{"compound": "gaseous LuI3", "system": "name: lutetium triiodide", "method": "r2SCAN-D4//ωB97X-D3(BJ)", "remark": "not checked against measurements", "vertical ionization energy [eV]": 8.98, "adiabatic ionization energy (AIE) [eV]": 9.00, "AEA [eV]": 1.81}
{"compound": "boron-doped zinc blende Al₀.₆₇Sc₀.₃₃N, 8.33 at.% on the cation sublattice", "system": "0 GPa, Al₂₈Sc₁₆B₄N₄₈ quasirandom supercell, single configuration", "method": "DFT (LDA)", "remark": "not checked against measurements", "energy relative to the wurtzite phase [meV per formula unit]": 115.7}
{"compound": "hexagonal Ru₂B₃", "space_group": "P6₃/mmc", "system": "at the r2SCAN equilibrium geometry", "method": "r2SCAN + Boltzmann transport with a constant mean free path", "remark": "this method missed its lab check", "Hall carrier concentration nH at 295 K (from the magnitude of the mean RH) [×10²² cm⁻³]": 2.86, "μ_Hall/ℓ (T = 295 K, MFP ℓ in nm) [cm2/V·s]": 1.48}
{"compound": "initially adsorbate-free W(110) slab with O added at an areal density of 1.2 nm⁻²", "system": "recoil ejection of O from the surface, O recoil perpendicular to and away from the surface, outermost site, 3 O–W surface bonds, cell area 0.85 nm², 0 K", "method": "r2SCAN molecular dynamics", "remark": "not checked against measurements", "estimated outward kinetic energy of the ejected O atom after a recoil of 7.635 eV [eV]": 0.19, "estimated outward kinetic energy of the ejected O atom after a recoil of 10.57 eV [eV]": 3.17}
{"compound": "the gas-phase dissociative ionization e⁻ + RuF(NH2) → RuF + NH2⁺ + 2 e⁻", "method": "r2SCAN-D4//ωB97X-D3(BJ)", "remark": "not checked against measurements", "minimum energy thermochemically required for the reaction at 0 K [eV]": 14.56}
{"compound": "clean Ru(0001) surface", "system": "C atom (bonded to 3 H and Pt) of intact adsorbed Pt(MeCp)Me3, adsorbate coverage of 0.99 per nm²", "method": "RPBE ΔSCF on r2SCAN+rVV10 geometries", "remark": "not checked against measurements; partly dissociated, with a bond stretched by over 18%; at best metastable, as a reacted form is lower; a charge-transfer final state, so the main line may lie higher", "C 1s core-level shift (CLS) referenced to C bonded to 3 H and Pt in a free MeCpPtMe3 molecule, with the adsorbate-free substrate's work function added [eV]": -0.60}
{"compound": "amorphous indium-gallium oxide (2:1 In:Ga)", "system": "O atom (bonded to 3 In; 2.57 Å from the defect) at interstitial H (charge -1; as a hydroxyl; nearest metals Ga at 2.4 Å, In at 2.5 Å, Ga at 2.6 Å, In at 2.6 Å and In at 2.7 Å)", "method": "HSE06 on r2SCAN geometries", "remark": "such values missed their lab check; a learned potential made the glass; metals trap two of the electrons, and in HSE06 such forms are almost never as stable as charge +1", "¹⁷O QCC (C_Q) [MHz]": 4.77}
{"compound": "hydroxylated monoclinic ZrO2(-111), with 4.5 bridging OH per nm²", "system": "surface Zr atom (bonded to 6 O, and to O of the adsorbate; 1.5 Å below the adsorbate-free surface's top heavy atom) beside intact adsorbed acetic acid, coverage 0.75 per nm²", "method": "PBEsol ΔSCF on r2SCAN+rVV10 geometries", "remark": "its lab check passed, but had no case like this; at best metastable, as a reacted form is lower; a bond of the surface opens; less sure for a transition metal in a compound", "Zr 3d5/2 core-level shift with respect to the substrate line [eV]": 0.11}
{"compound": "the gas-phase reaction MoCl5 + Si(OH)(NH2)3 → Mo(OSi(NH2)3)Cl4 + HCl", "system": "second reactant: a molecular model of a silanol on nitride; surface modeled: silicon nitride", "method": "transition-state theory with Eckart tunneling on PW6B95-D3(BJ)//ωB97X-D3(BJ)", "remark": "not checked against measurements; overstated, as the saddle lies below the reactants", "log₁₀[k∞(100 °C)/(cm³ molec⁻¹ s⁻¹)]": -14.2, "log₁₀[k∞(200 °C)/(cm³ molec⁻¹ s⁻¹)]": -14.6, "log₁₀[k∞(300 °C)/(cm³ molec⁻¹ s⁻¹)]": -14.7, "log₁₀[k∞(400 °C)/(cm³ molec⁻¹ s⁻¹)]": -14.9}
{"compound": "wurtzite ZnO", "space_group": "P63mc", "system": "Pt on Zn's site, charge +2, spin 1, about C3v symmetry, nucleus: O with 1 Pt at 2.01 Å and 3 Zn at 2.02 to 2.07 Å, 2.01 Å from the atom with the most spin, mean of 3 alike", "method": "DFT-HSE06", "remark": "the ground state is unsure", "net p-electron spin within the atom's projector augmented-wave sphere [electrons]": 0.230}
{"compound": "single Re atom on suspended 1H-MoS₂ monolayer with a 21.8° 5-7 tilt grain boundary having S-S bonds", "system": "relaxed adsorption geometry", "method": "r2SCAN+rVV10", "Bader charge on the Re atom [e]": 0.89, "Hirshfeld atomic spin moment, Re [Bohr magnetons]": 0.00, "total spin magnetic moment [Bohr magnetons]": 1, "minimum Re–S distance [angstrom]": 2.33, "minimum Re–Mo distance [angstrom]": 2.54}
{"compound": "amorphous Si₃N₄ with 4.3 NH₂/nm² and 4.3 NH/nm²", "system": "band of the Si-N stretch of NH2 bonded to Si (mixed with the motion of the slab's own bonds; wag of NH2 bonded to Si; 6 modes per cell), simulation cell of 1.2 nm²", "method": "DFT-PBEsol", "remark": "not checked against measurements; one small patch, and a learned potential made the glass; rough, from few k-points", "IR intensity per cell summed over both in-plane directions [km/mol]": 450}